LaMoSbO6 (P21/m), along: 3 0 1 | r²SCAN | ideal tensile strength 1.2 GPa | critical strain at the ideal tensile strength 8 %